First-principles data

| formula | case | theory | remark | result |
|---|---|---|---|---|
| the gas-phase reaction CH3CH(CH3)CH(CH3)CH3 → CH3CH(CH3)CHCH3 + CH3 | - | CCSD(T)//PBE0-D3(BJ) | not checked against measurements | heat of reaction, ΔH, at 298 K 361.8 kJ/mol |
| gas-phase reaction CuI → Cu + I | - | r²SCAN+rVV10//PBE0-D3(BJ) | not checked against measurements | heat of reaction, ΔH, at 298 K 279.4 kJ/mol |
| gas-phase reaction ZnH(NEtMe) → ZnH2 + MeN=CHMe | - | r²SCAN-D4//PBE0-D3(BJ) | not checked against measurements | ΔrH(298 K) 96.7 kJ/mol |
| gas-phase reaction NiI2 + H2 → NiHI + HI | - | ωB97M(2)//PBE0-D3(BJ) | not checked against measurements | ΔrH(298 K) 165.7 kJ/mol |
| TaF<sub>5</sub> + CH<sub>3</sub>OH → Ta(CH<sub>3</sub>O)F<sub>4</sub> + HF (gas-phase protonolysis) | - | PW6B95-D3(BJ)//ωB97X-D3(BJ) | the same calculation in ωB97M-V missed its lab check on transition metals' reaction enthalpies | reaction enthalpy ΔH<sub>r</sub> (298 K) 4.9 kJ/mol |
| gas-phase reaction SiF3(NHiPr) → SiHF3 + HN=CMe2 | - | CCSD(T)//PBE0-D3(BJ) | not checked against measurements | ΔrH(298 K) 153.8 kJ/mol |
| the gas-phase reaction Si(nPr)4 → SiH(nPr)3 + propene | - | ωB97M(2)//PBE0-D3(BJ) | not checked against measurements | ΔrH(298 K) 119.3 kJ/mol |
| gas-phase oxidative addition (OA) step [Ir(acac)(CO)] + SiH<sub>4</sub> → [IrH(SiH<sub>3</sub>)(acac)(CO)] | acac: acetylacetonate | PW6B95-D3(BJ)//ωB97X-D3(BJ) | the same calculation in ωB97M-V missed its lab check on transition metals' reaction enthalpies | reaction enthalpy ΔH<sub>r</sub> (298 K) -238.1 kJ/mol |
| gas-phase reaction Al(dmap)I2 → AlI2 + dmap | dmap: 1-dimethylamino-2-propoxide | rev-vdW-DF2//PBE0-D3(BJ) | not checked against measurements | heat of reaction, ΔH, at 298 K 497.6 kJ/mol |
| gas-phase reaction TiH(NMe2)3 → Ti(NMe2)2 + HNMe2 | - | ωB97M(2)//PBE0-D3(BJ) | not checked against measurements | ΔrH(298 K) 257.2 kJ/mol |
| the gas-phase reaction Al(OiPr)3 + H2O → Al(OH)(OiPr)2 + iPrOH | - | ωB97M-V//PBE0-D3(BJ) | not checked against measurements | ΔrH(298 K) 2.3 kJ/mol; ΔG (298 K, 1 bar) -11 kJ/mol; ΔG (500 K, 1 bar) -23 kJ/mol; ΔG (700 K, 1 bar) -35 kJ/mol |
| the gas-phase insertion AlH(CH3)2 + SiH2 → AlH(SiH2CH3)(CH3) | - | ωB97M-V//ωB97X-D3(BJ) | - | reaction enthalpy ΔH<sub>r</sub> (298 K) -207.4 kJ/mol; reaction Gibbs free energy (T = 100 °C, p = 1 bar) -149.9 kJ/mol; reaction Gibbs free energy (T = 200 °C, p = 1 bar) -134.3 kJ/mol; reaction Gibbs free energy (T = 300 °C, p = 1 bar) -118.7 kJ/mol; reaction Gibbs free energy (T = 400 °C, p = 1 bar) -103.2 kJ/mol |
| InCl<sub>3</sub> + CH<sub>3</sub>OH → In(CH<sub>3</sub>O)Cl<sub>2</sub> + HCl (gas-phase protonolysis) | - | r²SCAN-D4//ωB97X-D3(BJ) | - | reaction enthalpy ΔH<sub>r</sub> (298 K) 77.5 kJ/mol |
| gas-phase reaction Co(EtCp)2 → Co(EtCp) + EtCp | - | PBE0-D3(BJ) | not checked against measurements; a ground state's spin is unsure | heat of reaction, ΔH, at 298 K 348.1 kJ/mol; ΔrS at 298 K, 1 bar 223 J/(mol K) |
| gas-phase reaction La(vinyl)3 → LaH(vinyl)2 + C2H2 | - | r²SCAN-D4//PBE0-D3(BJ) | not checked against measurements | ΔrH(298 K) 201.8 kJ/mol |
| gas-phase reaction Si(NCO)4 + HF → SiF(NCO)3 + HNCO | - | CCSD(T)//PBE0-D3(BJ) | not checked against measurements | ΔrH(298 K) -49.2 kJ/mol |
| gas-phase reaction Sb(SiMe3)3 + H2O → Sb(SiMe3)2(OH) + SiHMe3 | - | r²SCAN-D4//PBE0-D3(BJ) | not checked against measurements | ΔrH(298 K) 54.9 kJ/mol |
| gas-phase reaction RuCl2(CO)3 → RuCl(CO)3 + Cl | - | r²SCAN-D4//PBE0-D3(BJ) | not checked against measurements | heat of reaction, ΔH, at 298 K 310.7 kJ/mol |
| protonolysis reaction RhCl(CO)2 + (CH3)2NNH2 → Rh(CH3N(CH3)NH)(CO)2 + HCl in the gas phase | - | PBE0-D3(BJ)//ωB97X-D3(BJ) | the same calculation in ωB97M-V missed its lab check on transition metals' reaction enthalpies | reaction enthalpy ΔH<sub>r</sub> (298 K) -15.2 kJ/mol |
| gas-phase reaction C6H6 → cyclo[CCHCHCHCHCH] + H | - | RPBE//PBE0-D3(BJ) | - | heat of reaction, ΔH, at 298 K 440.9 kJ/mol |
| gas-phase reaction WOCl3 → WCl3 + O | - | rev-vdW-DF2//PBE0-D3(BJ) | not checked against measurements | heat of reaction, ΔH, at 298 K 735.7 kJ/mol |
| gas-phase silylation reaction TiBr<sub>4</sub> + SiH<sub>2</sub>Cl<sub>2</sub> → Ti(SiHCl<sub>2</sub>)Br<sub>3</sub> + HBr | - | r²SCAN-D4//ωB97X-D3(BJ) | not checked against measurements | reaction enthalpy ΔH<sub>r</sub> (298 K) 171.9 kJ/mol |
| gas-phase reaction SiH3OCH(CH2N(CH3)2)(CH3) → CH3N(CH2)CH3 + SiH3OCHCH3 | - | rev-vdW-DF2//PBE0-D3(BJ) | not checked against measurements | heat of reaction, ΔH, at 298 K 308.7 kJ/mol |
| the gas-phase protolysis Rh(CH2CHCH2)3 + HI → Rh(CH2CHCH2)2I + CH3CHCH2 | - | ωB97M-V//ωB97X-D3(BJ) | this method missed its lab check on transition metals' reaction enthalpies | reaction enthalpy ΔH<sub>r</sub> (298 K) -82.7 kJ/mol; reaction Gibbs free energy (T = 100 °C, p = 1 bar) -99.8 kJ/mol; reaction Gibbs free energy (T = 200 °C, p = 1 bar) -103.6 kJ/mol; reaction Gibbs free energy (T = 300 °C, p = 1 bar) -107.1 kJ/mol; reaction Gibbs free energy (T = 400 °C, p = 1 bar) -110.4 kJ/mol |
| Co(CO)<sub>2</sub>(NO) + SiH<sub>2</sub>Cl<sub>2</sub> → CoH(SiHCl<sub>2</sub>)(CO)<sub>2</sub>(NO) (gas phase, oxidative addition) | - | PW6B95-D3(BJ)//ωB97X-D3(BJ) | the same calculation in ωB97M-V missed its lab check on transition metals' reaction enthalpies; spin-contaminated; the bond is only partly broken in the product | reaction enthalpy ΔH<sub>r</sub> (298 K) -43.2 kJ/mol |
| gas-phase reaction BiPh3 + H2O → BiPh2(OH) + C6H6 | - | CCSD(T)//PBE0-D3(BJ) | not checked against measurements | ΔrH(298 K) -14.3 kJ/mol |
| gas-phase reaction Rh(MeCp)(CO)2 + H2 → RhH(CO)2 + MeCpH | - | ωB97M(2)//PBE0-D3(BJ) | not checked against measurements | ΔrH(298 K) 207.9 kJ/mol |
| gas-phase reaction SiH(CH3)3 → Si(CH3)2 + CH4 | - | RPBE//PBE0-D3(BJ) | not checked against measurements | heat of reaction, ΔH, at 298 K 192.8 kJ/mol |
| gas-phase reaction Mo(NtBu)2(OiPr)2 → Mo(NtBu)2H(OiPr) + Me2CO | - | ωB97M(2)//PBE0-D3(BJ) | not checked against measurements | ΔrH(298 K) 139.6 kJ/mol |
| gas-phase reaction Sn(NEtMe)2 → SnH(NEtMe) + MeN=CHMe | - | ωB97M(2)//PBE0-D3(BJ) | not checked against measurements | ΔrH(298 K) 112.3 kJ/mol |
| gas-phase reaction Hdmap → CH3NCH2CH(CH3)OH + CH3 | Hdmap: 1-dimethylamino-2-propanol | optB88-vdW//PBE0-D3(BJ) | not checked against measurements | heat of reaction, ΔH, at 298 K 310.9 kJ/mol |
| the gas-phase reaction Rh(MeCp)(cod) + NH3 → Rh(NH2)(cod) + MeCpH | cod: 1,5-cyclooctadiene | ωB97M-V//PBE0-D3(BJ) | not checked against measurements | ΔrH(298 K) 213.5 kJ/mol; ΔG (298 K, 1 bar) 199 kJ/mol; ΔG (500 K, 1 bar) 188 kJ/mol; ΔG (700 K, 1 bar) 176 kJ/mol |